DFT results

Calculations on a Ni substitutional on Si (Ni_{Si}) in zinc-blende GeSi (an ordered alloy, charge +1, spin 1/2, about C3v symmetry, nucleus: Si with 4 Ge at 2.40 Å, 7.86 Å from the atom with the most spin, mean of 3 alike) with HSE (remark: sensitive to the k-mesh; rough, as it's sensitive to the k-mesh; the isotropic part lacks core polarization) yield a principal ²⁹Si hyperfine value (smallest in size) of -2.18 MHz, a principal ²⁹Si hyperfine value (middle in size) of -2.22 MHz and a principal ²⁹Si hyperfine value (largest in size) of -5.19 MHz.
With r2SCAN+rVV10, we obtain for initially bare Ge(100), with buckled dimers (p(2×2)), after adsorbing 7.8 I per nm² (1.28 nm² cell) (remark: a rebuilt layer, which a real surface needn't reach; this method missed its lab check on level shifts) a highest occupied level of the slab's upper half (relative to vacuum) of -5.77 eV and a lowest unoccupied level of the slab's upper half (relative to vacuum) of -4.87 eV.